Calculated properties

crystal & symmetry & case & theory & remark & mean electron mass [electron masses] \\
\hline
zirconium dioxide & #29 & biaxial ε∥ = +2%, (001) plane & PBEsol & doubtful & 2.16 \\